harmonic transition-state theory on rev-vdW-DF2 gives the reaction Ta(N(CH3)2)* + H* → Ta* + HN(CH3)2* on Si-terminated TaSi2(10-12) (remark: this method missed its lab check on barriers; the saddle is only one stage's, and another may be higher; DFT didn't follow the whole path) a log10 of the forward rate constant in s⁻¹ (200 °C, per site at unit coverages) of -8.3, a log10 of the forward rate constant in s⁻¹ (300 °C, per site at unit coverages) of -4.6, a log10 of the forward rate constant in s⁻¹ (400 °C, per site at unit coverages) of -1.9 and a log10 of the backward rate constant in s⁻¹ (300 °C, per site at unit coverages) of 7.2.
scalar-relativistic PBE0 gives a neutral Cr atom interacting with a neutral Ag atom in vacuum (lowest state found, referenced to the free atoms) (remark: not checked against measurements) an interaction energy (0.25 Å apart) of 11454.9 eV, an interaction energy (0.3 Å apart) of 7389.7 eV, an interaction energy (0.35 Å apart) of 4966.0 eV, an interaction energy (0.4 Å apart) of 3464.2 eV, an interaction energy (0.45 Å apart) of 2488.7 eV and an interaction energy (0.5 Å apart) of 1838.2 eV.
r2SCAN gives an O atom (bonded to 2 In and 1 Ga; 3.18 Å from the defect) at interstitial H (charge +1; as a hydroxyl; nearest metals Ga at 2.4 Å, Ga at 2.5 Å, In at 2.7 Å, Ga at 2.8 Å and In at 3.5 Å) in low-density amorphous InGaZnO4 (5.53 g/cm³) (remark: not checked against measurements; a learned potential made the glass; without the cell's charged background, about 0.2 eV higher per unit of positive charge; with the core hole its sign may differ) an initial-state O 1s binding-energy shift (relative to its element's mean in the defect-free film) of 0.20 eV and an initial-state O 1s binding-energy shift (relative to the same atom without the defect) of 0.23 eV.
rev-vdW-DF2 predicts that the molybdenum (111) surface with adsorbed CH3O (in-plane cell area 1.2 nm²) has a mean formation energy per adsorbate (0.8 per nm², against CH4(g), H2O(g) and H2(g)) of -0.29 eV, a mean formation energy per adsorbate (3.3 per nm², against CH4(g), H2O(g) and H2(g)) of -0.34 eV, a mean formation energy per adsorbate (5.8 per nm², against CH4(g), H2O(g) and H2(g)) of -0.37 eV, a mean formation energy per adsorbate (6.7 per nm², against CH4(g), H2O(g) and H2(g)) of -0.36 eV, a mean formation energy per adsorbate (8.3 per nm², against CH4(g), H2O(g) and H2(g)) of -0.28 eV and a mean formation energy per adsorbate (10.0 per nm², against CH4(g), H2O(g) and H2(g)) of -0.05 eV.
r2SCAN+rVV10 gives the reaction Zr-O + NH3 → Zr-NH2 + H-O of one molecule with one Zr-O bond in glassy ZrO2 (transition state at one 2.03 Å bond chosen for its low TS energy, attacked Zr coordinated by 7 O, leaving O by 3 Zr at 106° and 110° to that bond) (remark: a learned potential made the glass; other bonds change too; the attacked bond doesn't fully break) an imaginary wavenumber with the rest of the glass held still of 812 cm-1, a distance from the attacked Zr to the leaving O of 2.19 Å, a distance from the attacked Zr to the molecule's N of 2.57 Å, a distance from the molecule's N to the transferred H of 1.37 Å and a distance from the leaving O to the transferred H of 1.15 Å.
r2SCAN+rVV10 predicts that a single Mo adatom on Ta(110) with Bi in a quarter of its top layer (remark: the adatom is metastable, as it's lower once it enters or rearranges the surface; the adatom is partly embedded, or the surface buckles under it; the added element's arrangement is assumed) has an energy change on exchange with a surface atom of -2.769 eV.
HISS gives N on O's site in amorphous In-Zn oxide (In:Zn = 1:2) (at an O site originally bonded to Zn at 1.88 Å, Zn at 1.92 Å, Zn at 1.94 Å, Zn at 2.12 Å, Fermi level at the conduction band minimum, against ½N2 and ½O2) (remark: a learned potential made the glass; not checked against measurements, and a related check on crystals missed; one site in one model) a formation energy (charge +1) of 5.84 eV and a formation energy (charge -1) of 4.12 eV.
optB88-vdW//rev-vdW-DF2 predicts that cyclo-CH2CH2CHCHCH_ads at the Rh(211) surface (remark: the same calculation in rev-vdW-DF2 missed its lab check) has a formation energy (against CH4(g) and H2(g)) of 3.12 eV.
HSE06 predicts that an oxygen divacancy (VO–VO) in ZnO (zinc oxide) (charge +1, spin 1/2, about C1 symmetry, nucleus: O with 4 Zn at 1.94 to 1.99 Å, 1.94 Å from the atom with the most spin, mean of 2 alike) (remark: this charge is never the stable one) has an isotropic ¹⁷O hyperfine coupling a of -19.1 MHz, an axial ¹⁷O hyperfine coupling b (A∥ = a + 2b) of -4.01 MHz, a quadrupole coupling eQVzz/h of ¹⁷O of -0.90 MHz, a field-gradient asymmetry η of 0.16, a net spin on the atom (in its Voronoi cell) of 0.026 electrons and a net s spin on the atom (in its PAW sphere) of 0.002 electrons.
r2SCAN predicts that an interstitial W atom (W_i) in zinc-blende CdS (remark: the spin is unsure; a lower state may be missing) has a unpaired electrons (charge +4) of 2, a unpaired electrons (charge +2) of 2, a unpaired electrons (charge +1) of 3, a local moment on the W atom (charge +4, in its PAW sphere) of 1.53 μB, a local moment on the W atom (charge +2, in its PAW sphere) of 1.59 μB and a local moment on the W atom (charge +1, in its PAW sphere) of 2.21 μB.
transition-state theory on r2SCAN+rVV10 predicts that the isolated Co adatom on Cu(111) at an A step (square microfacet) (remark: this method missed its lab check on barriers) has a rate per path of hopping along the step's foot (25 °C) of 9.1e+06 s⁻¹, a rate per path of hopping along the step's foot (100 °C) of 1.2e+08 s⁻¹, a rate per path of hopping along the step's foot (250 °C) of 2.5e+09 s⁻¹ and a rate per path of hopping along the step's foot (400 °C) of 1.3e+10 s⁻¹.
ωB97M-V//ωB97X-D3(BJ) predicts that the Ru(CO)2⁻ + Br dissociation channel of electron attachment to an isolated RuBr(CO)2 molecule (remark: not checked against measurements) has a thermochemical threshold energy at 0 K of 2.25 eV.
transition-state theory on rev-vdW-DF2//r2SCAN+rVV10 gives the reaction [S]* + Hf(NMe2)4 → NMe2* + [S]Hf(NMe2)3* (Hf(NMe2)4 = tetrakis(dimethylamido)hafnium) at a full inhibitor layer of butanethiol (bound by BuSH → C4H9* + S* + ½ H2; 2.7 per nm²) on clean W(110) surface (supercell area 1.48 nm², p_gas = 10 Pa) (remark: not checked against measurements; from a constrained structure, not a true saddle; with estimated vibrations) a log10 of the rate constant of the reaction from the adsorbed state in s⁻¹ (250 °C) of -1.6.
r2SCAN predicts that one extra H2O molecule (intact or dissociated into two OH groups) in amorphous In-Ga-Zn-O (In:Ga:Zn = 5:1:3) (at a site beside a void where it rests at charge 0 as two hydroxyls, with O bonded to In at 2.15 Å, In at 2.31 Å, and O bonded to Zn at 2.25 Å, In at 2.35 Å, In at 2.42 Å, Fermi level at the conduction band minimum, against water vapour) (remark: a learned potential made the glass; not checked against measurements, and a related check on crystals missed; without dispersion; one site in one model; includes a lasting rearrangement of the glass) has a formation energy (charge 0) of -1.38 eV.
r2SCAN+rVV10//rev-vdW-DF2 gives CH3C(CH2)CH2* dissociation to CH3C(CH)CH2* + H* on the Al3Sc(111) surface exposing both Al and Sc (remark: not checked against measurements) a reaction energy (each species adsorbed separately) of -0.36 eV.
ωB97M-V/SMD//B3LYP-D4 with no outer waters gives the [Bi(NH3)(H2O)7]³⁺ complex in water (snub disphenoid, spin singlet) a HOMO energy of -10.821 eV, a LUMO energy (may be a diffuse state) of 0.370 eV, a continuum solvation energy of -1805.2 kJ/mol and a dipole moment (about the center of mass) of 2.85 D.
LAK + Boltzmann transport with a constant relaxation time predicts that IrO2 (iridium oxide) (P42/mnm) (crystal structure from r2SCAN) (remark: the same calculation in r2SCAN missed its lab check on Hall coefficients for a constant mean free path) has an ordinary weak-field Hall coefficient at 295 K (negative if electron-like) (field along a) of 2.51 ×10⁻¹⁰ m³/C, an ordinary weak-field Hall coefficient at 295 K (negative if electron-like) (field along c) of -1.05 ×10⁻¹⁰ m³/C and an ordinary weak-field Hall coefficient at 295 K (negative if electron-like) (averaged over directions) of 1.32 ×10⁻¹⁰ m³/C.
DLPNO-CCSD(T)/CBS//B3LYP-D4 plus ωB97M-V/SMD solvation gives the breaking of the silicon-silicon bond in SiH2F-SiH3 (a molecular model of silicon) by liquid water (microsolvated by 3 additional waters, in pure water, associative channel) (remark: this method missed its lab check; the change with temperature is unreliable; the vibrations don't confirm a saddle) a log10 of the Eyring rate per bond in s⁻¹ (80 °C, in pure water) of -4.2 and a log10 of the Eyring rate per bond in s⁻¹ (160 °C, in pure water) of -2.5.
transition-state theory on rev-vdW-DF2//r2SCAN+rVV10 predicts that the reaction O-H* + Ru(EtCp)(dmpd) → O-Ru(dmpd)* + EtCpH (Ru(EtCp)(dmpd) = (2,4-dimethylpentadienyl)(ethylcyclopentadienyl)ruthenium) on amorphous SiO2 surface bearing 4.1 OH groups per nm² (supercell area 1.45 nm², p_gas = 10 Pa) (remark: this method missed its lab check on sticking probabilities; an approximate top, which may be no true saddle; one patch of a glass that a learned potential made; the saddle may be that of another motion; the slab has a lower form; with estimated vibrations) has a log10 of the rate constant of the reaction from the adsorbed state in s⁻¹ (250 °C) of 0.1.
scalar-relativistic Hartree-Fock gives an isolated pair of neutral Ru and Ba atoms (lowest electronic state found, head-on collision, by centre-of-mass energy) (remark: not checked against measurements) a distance of closest approach (at 3 eV) of 2.046 Å, a distance of closest approach (at 10 eV) of 1.738 Å, a distance of closest approach (at 30 eV) of 1.490 Å, a distance of closest approach (at 100 eV) of 1.223 Å, a distance of closest approach (at 300 eV) of 0.983 Å and a distance of closest approach (at 1000 eV) of 0.721 Å.
scalar-relativistic LDA gives an isolated pair of neutral In atoms (lowest electronic state found, relative to the separate atoms) (remark: not checked against measurements) an interaction energy (2.4 Å apart) of -1.314 eV and an interaction energy (2.6 Å apart) of -1.639 eV.
RPBE//rev-vdW-DF2 predicts that the elementary step SiCl3N(CH3)2* + * → N(CH3)2* + SiCl3* on tetragonal MoSi2(112) with Si termination (remark: a lower path, on which other bonds change too, may exist; only an estimate, as no saddle converged; the reactant is unbound in this method, so this means little) has an activation barrier from the adsorbed reactant of 0.94 eV.
PBE0-D3(BJ) gives the gas-phase reaction Cu(hfac)2(py) → Cu(hfac)2 + pyridine (hfac: hexafluoroacetylacetonato, py: pyridine) (remark: this method missed its lab check) a bond dissociation enthalpy at 298 K of 72.0 kJ/mol and a reaction entropy at 298 K and 1 bar of 155 J/(mol K).
LAK on r2SCAN geometries gives an O atom (bonded to 2 In and 1 Ga at 2.02 to 2.10 Å) in amorphous indium gallium oxide with an atomic In:Ga ratio of 1:1 (sample 1, generated by quenching, no defect introduced) (remark: such values missed their lab check; a learned potential made the glass) a quadrupole coupling C_Q of ¹⁷O of 3.61 MHz.
CCSD(T)//ωB97X-D3(BJ) predicts that the gas-phase ion-pair formation e⁻ + SbOBr → SbBr⁺ + O⁻ + e⁻ (remark: not checked against measurements) has a thermochemical threshold energy at 0 K of 11.32 eV.
HSE06 on r2SCAN geometries predicts that C (Fd-3m) (stretched along [100] with all other stress components relaxed to a constant 8 GPa hydrostatic pressure, stress and strain in excess of their hydrostatic values) (remark: on a coarse k-mesh that may miss the band edges) has a band gap (at r2SCAN's highest stress) of 0.84 eV.
rev-vdW-DF2//r2SCAN+rVV10 gives the reaction NH2* + OctPO3H2 → C8H18O3P* + NH3 (OctPO3H2 = octylphosphonic acid) on amorphous Si3N4 with 4.3×10¹⁴ cm⁻² NH2 and 4.3×10¹⁴ cm⁻² NH (A = 2.33 nm² per cell) (remark: r2SCAN+rVV10 missed its lab check on barriers; its edge-sharing tetrahedra may be unusually reactive; one patch of a glass that a learned potential made; the slab has a lower form) an activation barrier (from the adsorbed state) of 0.60 eV and a transition-state energy (relative to the separated reactants) of -1.13 eV.
ωB97M-V//ωB97X-D3(BJ) gives the gas-phase dissociative ionization e⁻ + Mo(O)EtCl → Mo(O)Et⁺ (rearranged) + Cl + 2 e⁻ (remark: not checked against measurements; a ground state's spin is unsure) a thermochemical threshold energy at 0 K of 11.73 eV.
HSE06 predicts that Be on Hf's site in monoclinic HfO2 (P21/c) (with the pure elements as reservoirs) (remark: a hybrid suits this metal reservoir poorly; not checked against measurements) has a formation energy with Fermi level in mid gap of 5.58 eV, a most stable charge with Fermi level in mid gap of -2 e and a formation energy with Fermi level at valence band top (charge -2) of 11.26 eV.
r2SCAN+rVV10 gives a Si atom (in Cl2Si; bonded to 2 Cl, and to O and Ir of the surface) of reacted Si2Cl6 (split into Cl2Si (on Ir and O), Cl3OSi (with O from the slab, on Ir) and Cl (on Ir)) on (111) surface of iridium with 25% of its fcc hollows occupied by oxygen in a 2×2 superstructure (areal coverage of 0.98 per square nanometer) (remark: other products may be lower) a shortest bond length Si-Cl of 2.04 Å, a longest bond length Si-Cl of 2.20 Å, a bond length Si-O (to the surface) of 1.65 Å, a bond length Si-Ir (to the surface) of 2.30 Å and a height above the adsorbate-free surface's top heavy atom of 1.1 Å.
scalar-relativistic r2SCAN predicts that a neutral Ru atom interacting with a neutral Re atom in vacuum (lowest-energy electronic solution found) has an energy of the next electron configuration found above the lowest (0.35 Å apart) of 0.80 eV, an energy of the next electron configuration found above the lowest (0.4 Å apart) of 0.08 eV, an energy of the next electron configuration found above the lowest (0.45 Å apart) of 0.33 eV, an energy of the next electron configuration found above the lowest (0.5 Å apart) of 0.91 eV, an energy of the next electron configuration found above the lowest (0.6 Å apart) of 0.17 eV and an energy of the next electron configuration found above the lowest (0.7 Å apart) of 0.73 eV.
r2SCAN-D4//ωB97X-D3(BJ) predicts that gaseous Rh(MeCp)2 (name: bis(methylcyclopentadienyl)rhodium) (remark: not checked against measurements; a ground state's spin is unsure) has an adiabatic electron affinity of 0.14 eV and an anion vertical detachment energy of 0.78 eV.